First-principles data

Crystal  Space group  Case  Theory  Remark  Result
CuTiGeSi  P4/nmm  (100) face, 7.2 Å film  LDA  doubtful  density of states within about 0.2 eV of the Fermi level 0.647 states/eV per atom
KRb2At3  P-3m1  (11-20) face, 7.8 Å film  rev-vdW-DF2  -  theoretical band gap 2.38 eV
Zn5Hg3S4Te4  Pm  neutral Hg vacancy (next to 4 S), 32-atom cell  r²SCAN  doubtful  theoretical widest gap near the Fermi level 0.592 eV
HfZrVS6  P312  sheet, 1 layer  HISS  doubtful: the cells may be in different spin or electronic states, so their differences needn't come from the stated change  theoretical band gap 1.24 eV
AgPd3  Pm-3m  (111) face, 11.3 Å film  r²SCAN  -  mean distance to the nearest neighbour 2.771 Å; distance between the film's outermost nuclei 9.297 Å; shortest distance between two atoms 2.763 Å
RhMo2V3  P4/mmm  (101) face, 8.6 Å film  HSE06  -  density of states within about 0.2 eV of the Fermi level 0.612 states/eV per atom
Nb4NiAs  P4/mcc  (101) surface, 7.8 Å film  HSE06  doubtful: it includes the strain energy of another functional's geometry  surface energy 2.21 J/m²
Nb2NiGe2  C2/m  (001) surface, 8.2 Å film  r2SCAN+rVV10  -  surface energy 2.17 J/m²
Hg2MgSSe2  Cmc2_1  (110) face, 12.6 Å film  HSE06  -  ionization potential 6.17 eV
Sc5GeSeS4  C2/m  -  HSE12s  -  volume 20.2 Å³ per atom
α-Cu3V2O8  P-1  Au substituting for Cu (4-fold site), 1 in 6  PBEsol  -  substitution energy 1.12 eV
Al3Au3SeS5  Cm  -  PBEsol+D3(BJ)  -  formation energy -0.75 eV per atom
ScRh3Si7  R-3c  In substituting for Si (9-fold site), 1 in 28  r2SCAN+SOC  -  density of states within about 0.4 eV of the Fermi level 0.104 states/eV per atom
Cd2MgS3  Cmc2_1  (010) face, 3.5 Å film  r2SCAN+rVV10+SOC  doubtful: it includes the strain energy of another functional's geometry  surface energy 0.48 J/m²
Nb6VZr  Amm2  -  r²SCAN  -  lattice constant a 4.558 Å; lattice constant b 6.669 Å; lattice constant c 9.473 Å; density 8.070 g/cm³; mean distance to the nearest neighbour 2.802 Å; mean distance from V to its 14 nearest neighbours 3.039 Å
BaCaP2  P-6m2  -  HSE06  -  elastic constant C44 28.60 GPa; Poisson's ratio (Hill average) 0.246; longitudinal speed of sound in a polycrystal 4.961 km/s; transverse speed of sound in a polycrystal 2.879 km/s; elastic Debye temperature 309.7 K
Pt2YCa  P4/mmm  (110) face, 12.2 Å film  MS-PBEl  doubtful: it includes the strain energy of another functional's geometry  surface energy 0.99 J/m²
FeIr4ZnGa2  P4/mmm  neutral N interstitial, 32-atom cell  HSE06  -  net spin moment of the cell 16.53 μB; largest spin moment on one atom 3.635 μB
Ta3Pd  Cmmm  (100) surface, 5.2 Å film  mBEEF  -  density of states within about 0.2 eV of the Fermi level 1.042 states/eV per atom
Ta2PtTe3Se3  Cm  -  SevenNet-0 (machine-learned potential)  doubtful: it includes the strain energy of another functional's geometry  energy of mixing from PtTa2Se6 and PtTa2Te6 in the C2/m structure -3.096 meV/atom
AuTi2  I4/mmm  (001) face, 11.1 Å film  r2SCAN+rVV10  -  work function 4.29 eV
Co7B3  P6_3mc  Fe incorporated on the Co sublattice (site 1 of 3), 1 in 28  r²SCAN  -  density of states within about 0.4 eV of the Fermi level 0.631 states/eV per atom; spin polarisation near the Fermi level -52.98 %; net spin moment of the cell 38.86 μB; largest spin moment on one atom 2.454 μB
RuIr3  R-3m  -  r²SCAN  -  density of states within about 0.2 eV of the Fermi level 0.884 states/eV per atom; mean Fermi velocity 6.697 10⁵ m/s
HfYGe  P4/nmm  neutral antisite Y on the Hf sublattice, 24-atom cell, from the pure elements  PBEsol  -  formation energy 0.49 eV